First-principles data

HSE06 predicts that Ir on Zn's site in wurtzite ZnO (P63mc) (charge 0, spin 3/2, about C3v symmetry, nucleus: Zn with 4 O at 1.96 to 1.98 Å, 3.26 Å from the atom with the most spin, mean of 6 alike) (remark: the isotropic part lacks core polarization) has a ⁶⁷Zn isotropic hyperfine interaction A_iso of -1.40 MHz and a ⁶⁷Zn anisotropic hyperfine constant b (A∥ = a + 2b) of -0.19 MHz.
HSE06 gives a magnesium–zinc defect pair (MgAl–ZnAl) in alpha-Al₂O₃ (charge 0, spin 1, about C1 symmetry, nucleus: Zn with 6 O at 1.92 to 2.24 Å, part of the defect, 2.24 Å from the atom with the most spin) (remark: the isotropic part lacks core polarization) a ⁶⁷Zn isotropic hyperfine interaction A_iso of -55.1 MHz and a ⁶⁷Zn anisotropic hyperfine constant b (A∥ = a + 2b) of -5.34 MHz.
r2SCAN on HSE06 geometries predicts that a vacancy of O next to a vacancy of O in InGaZnO4 (P2/m) (Ga and Zn ordered in rows, charge +1, spin 1/2, on the O site with 3 In and 1 Zn at a mean 2.12 Å and the O site with 3 In and 1 Zn at a mean 2.12 Å, about C2h symmetry, nucleus: Zn with 4 O at 1.93 to 2.17 Å, 3.75 Å from the atom with the most spin, mean of 2 alike) (remark: this charge is never the stable one; the isotropic part lacks core polarization) has a ⁶⁷Zn isotropic hyperfine interaction A_iso of 18.6 MHz and a ⁶⁷Zn anisotropic hyperfine constant b (A∥ = a + 2b) of 2.14 MHz.